Calculated properties

[r²SCAN] MnNiCu2 in I4/mmm, no. 139: μ0M = 1.08 T, spin polarisation at the Fermi level = -23 %